Computed values

NH4Sn(C2O4)F in P21/c by r2SCAN+rVV10 → electric field gradient Vzz at F 7.57 ×10²¹ V/m², η of the EFG at F 0.31
dipotassium tetrachlorocobaltate in P21/c by r2SCAN+U+rVV10 → electric field gradient Vzz at Co 0.75 ×10²¹ V/m², η of the EFG at Co 0.67, modulus of the cobalt nuclear quadrupole coupling e²Qq/h 7.59 MHz, highest Co NQR frequency 1.55 MHz
ZrCu2Al2 in P4/nmm by r2SCAN meta-GGA → electric field gradient Vzz at Zr 4.55 ×10²¹ V/m², η of the EFG at Zr 0.00, modulus of the zirconium nuclear quadrupole coupling e²Qq/h 19.4 MHz, highest Zr NQR frequency 5.81 MHz
Y2AlSn2 in Immm by r2SCAN meta-GGA → electric field gradient Vzz at Y -2.42 ×10²¹ V/m², η of the EFG at Y 0.49, electric field gradient Vzz at Al 2.06 ×10²¹ V/m², η of the EFG at Al 0.92, modulus of the aluminum nuclear quadrupole coupling e²Qq/h 7.32 MHz, highest Al NQR frequency 1.96 MHz
Ac5Sn2O12 in C2/m by r2SCAN meta-GGA → electric field gradient Vzz at Sn 7.72 ×10²¹ V/m², η of the EFG at Sn 0.91
C14H14N2O4Zn in P-1 by r2SCAN+rVV10 → electric field gradient Vzz at Zn 3.97 ×10²¹ V/m², η of the EFG at Zn 0.34, modulus of the zinc nuclear quadrupole coupling e²Qq/h 11.7 MHz, highest Zn NQR frequency 3.44 MHz
neptunium monocarbide in R-3m by r2SCAN meta-GGA → electric field gradient Vzz at C -0.49 ×10²¹ V/m², η of the EFG at C 0.00
BaLaAg2 in P4/mmm by r2SCAN meta-GGA → electric field gradient Vzz at Ba -6.57 ×10²¹ V/m², η of the EFG at Ba 0.00, modulus of the barium nuclear quadrupole coupling e²Qq/h 37.5 MHz, highest Ba NQR frequency 18.7 MHz, electric field gradient Vzz at La 5.05 ×10²¹ V/m², η of the EFG at La 0.00
CsTlSiS3 in P-1 by r2SCAN+rVV10 → electric field gradient Vzz at Cs 3.83 ×10²¹ V/m², η of the EFG at Cs 0.47, modulus of the cesium nuclear quadrupole coupling e²Qq/h 0.318 MHz, highest Cs NQR frequency 0.067 MHz, electric field gradient Vzz at Tl -14.3 ×10²¹ V/m², η of the EFG at Tl 0.37
magnesium fluosilicate in R-3 by r2SCAN meta-GGA → electric field gradient Vzz at Mg -0.103 ×10²¹ V/m², η of the EFG at Mg 0.00, modulus of the magnesium nuclear quadrupole coupling e²Qq/h 0.497 MHz, highest Mg NQR frequency 0.149 MHz, electric field gradient Vzz at Si -0.069 ×10²¹ V/m², η of the EFG at Si 0.00
CdTcCl6 in P-31m by r2SCAN+rVV10 → electric field gradient Vzz at Cl 13.1 ×10²¹ V/m², η of the EFG at Cl 0.93, modulus of the chlorine nuclear quadrupole coupling e²Qq/h 25.9 MHz, highest Cl NQR frequency 14.7 MHz
SrAg3Al2 in Cmcm by r2SCAN meta-GGA → electric field gradient Vzz at Sr -2.92 ×10²¹ V/m², η of the EFG at Sr 0.77, modulus of the strontium nuclear quadrupole coupling e²Qq/h 21.6 MHz, highest Sr NQR frequency 3.42 MHz, electric field gradient Vzz at Al -0.87 ×10²¹ V/m², η of the EFG at Al 0.40
GaPuF6 in Fm-3m by r2SCAN+U → electric field gradient Vzz at Ga -0.99 ×10²¹ V/m², η of the EFG at Ga 0.00, modulus of the gallium nuclear quadrupole coupling e²Qq/h 4.09 MHz, highest Ga NQR frequency 2.04 MHz, electric field gradient Vzz at F 10.6 ×10²¹ V/m², η of the EFG at F 0.01
HfTaN2 in Pbcm by r2SCAN meta-GGA → electric field gradient Vzz at Hf -4.07 ×10²¹ V/m², η of the EFG at Hf 0.37, modulus of the hafnium nuclear quadrupole coupling e²Qq/h 331 MHz, highest Hf NQR frequency 70.0 MHz, electric field gradient Vzz at Ta -4.82 ×10²¹ V/m², η of the EFG at Ta 0.44
PdPt4Ag4 in I4/mmm by r2SCAN meta-GGA → electric field gradient Vzz at Pd -1.57 ×10²¹ V/m², η of the EFG at Pd 0.00, modulus of the palladium nuclear quadrupole coupling e²Qq/h 25.1 MHz, highest Pd NQR frequency 7.52 MHz, electric field gradient Vzz at Ag 1.52 ×10²¹ V/m², η of the EFG at Ag 0.75
Sr2Cu3O4Cl2 in I4/mmm by r2SCAN+U → electric field gradient Vzz at Sr 0.57 ×10²¹ V/m², η of the EFG at Sr 0.02, modulus of the strontium nuclear quadrupole coupling e²Qq/h 4.20 MHz, highest Sr NQR frequency 0.699 MHz, electric field gradient Vzz at O 7.54 ×10²¹ V/m², η of the EFG at O 0.75
Mg2CrWO6 in P21/c by r2SCAN+U → electric field gradient Vzz at Mg -1.98 ×10²¹ V/m², η of the EFG at Mg 0.21, modulus of the magnesium nuclear quadrupole coupling e²Qq/h 9.50 MHz, highest Mg NQR frequency 2.83 MHz, electric field gradient Vzz at Cr -2.64 ×10²¹ V/m², η of the EFG at Cr 0.63
CaYPtSi3 in Imm2 by r2SCAN meta-GGA → electric field gradient Vzz at Ca 1.43 ×10²¹ V/m², η of the EFG at Ca 0.50, modulus of the calcium nuclear quadrupole coupling e²Qq/h 1.41 MHz, highest Ca NQR frequency 0.294 MHz, electric field gradient Vzz at Y 1.59 ×10²¹ V/m², η of the EFG at Y 0.78
NbV2Pd8 in C2/m by r2SCAN meta-GGA → electric field gradient Vzz at Nb -1.96 ×10²¹ V/m², η of the EFG at Nb 0.91, modulus of the niobium nuclear quadrupole coupling e²Qq/h 15.2 MHz, highest Nb NQR frequency 2.35 MHz, electric field gradient Vzz at V -0.84 ×10²¹ V/m², η of the EFG at V 0.85
C4H10N8O6Sr in P-1 by r2SCAN+rVV10 → electric field gradient Vzz at Sr 5.02 ×10²¹ V/m², η of the EFG at Sr 0.88, modulus of the strontium nuclear quadrupole coupling e²Qq/h 37.0 MHz, highest Sr NQR frequency 5.77 MHz
Y8As3PSe4 in R-3m by r2SCAN meta-GGA → electric field gradient Vzz at As 0.99 ×10²¹ V/m², η of the EFG at As 0.42, modulus of the arsenic nuclear quadrupole coupling e²Qq/h 7.42 MHz, highest As NQR frequency 3.82 MHz, electric field gradient Vzz at P 0.52 ×10²¹ V/m², η of the EFG at P 0.00
Rb2NaWF6 in Fm-3m by r2SCAN+U → electric field gradient Vzz at Rb 0.00 ×10²¹ V/m², electric field gradient Vzz at Na 0.00 ×10²¹ V/m², electric field gradient Vzz at W 0.00 ×10²¹ V/m², electric field gradient Vzz at F 7.54 ×10²¹ V/m², η of the EFG at F 0.00
KBN2H6 in P21 by r2SCAN+rVV10 → electric field gradient Vzz at K 1.31 ×10²¹ V/m², η of the EFG at K 0.92, modulus of the potassium nuclear quadrupole coupling e²Qq/h 1.92 MHz, highest K NQR frequency 1.08 MHz, electric field gradient Vzz at B 0.36 ×10²¹ V/m², η of the EFG at B 0.59
Sc3Ni8Rh in R3m by r2SCAN meta-GGA → electric field gradient Vzz at Rh 0.41 ×10²¹ V/m², η of the EFG at Rh 0.00
Nb5Cr4Al in P4/mmm by r2SCAN meta-GGA → electric field gradient Vzz at Al -0.53 ×10²¹ V/m², η of the EFG at Al 0.00, modulus of the aluminum nuclear quadrupole coupling e²Qq/h 1.89 MHz, highest Al NQR frequency 0.568 MHz
Rb3La2SmS6 in C2/m by r2SCAN+rVV10 → electric field gradient Vzz at La 6.35 ×10²¹ V/m², η of the EFG at La 0.00, modulus of the lanthanum nuclear quadrupole coupling e²Qq/h 31.6 MHz, highest La NQR frequency 6.78 MHz
Ba2AlV2F11 in P32 by r2SCAN+U → electric field gradient Vzz at Al 2.08 ×10²¹ V/m², η of the EFG at Al 0.53, modulus of the aluminum nuclear quadrupole coupling e²Qq/h 7.37 MHz, highest Al NQR frequency 2.11 MHz
Cs2OsCl4F2 in I4/mmm by r2SCAN+rVV10 → electric field gradient Vzz at Cs -5.72 ×10²¹ V/m², η of the EFG at Cs 0.00, modulus of the cesium nuclear quadrupole coupling e²Qq/h 0.474 MHz, highest Cs NQR frequency 0.102 MHz, electric field gradient Vzz at Cl 17.5 ×10²¹ V/m², η of the EFG at Cl 0.37
Hf3CrAl3Ge2 in P-62m by r2SCAN meta-GGA → electric field gradient Vzz at Hf 10.3 ×10²¹ V/m², η of the EFG at Hf 0.62, modulus of the hafnium nuclear quadrupole coupling e²Qq/h 837 MHz, highest Hf NQR frequency 172 MHz, electric field gradient Vzz at Cr 0.88 ×10²¹ V/m², η of the EFG at Cr 0.00
Ca2LaSb2 in P-3m1 by r2SCAN+rVV10 → electric field gradient Vzz at La 0.26 ×10²¹ V/m², η of the EFG at La 0.00, modulus of the lanthanum nuclear quadrupole coupling e²Qq/h 1.32 MHz, highest La NQR frequency 0.283 MHz, electric field gradient Vzz at Ca 0.28 ×10²¹ V/m², η of the EFG at Ca 0.00
CoGaRhO4 in P4122 by r2SCAN+U → electric field gradient Vzz at Co 0.168 ×10²¹ V/m², η of the EFG at Co 0.49, modulus of the cobalt nuclear quadrupole coupling e²Qq/h 1.70 MHz, highest Co NQR frequency 0.356 MHz, electric field gradient Vzz at Ga -1.56 ×10²¹ V/m², η of the EFG at Ga 0.32
Rb4AgCd3F12 in Im-3m by r2SCAN meta-GGA → electric field gradient Vzz at Cd 6.95 ×10²¹ V/m², η of the EFG at Cd 0.00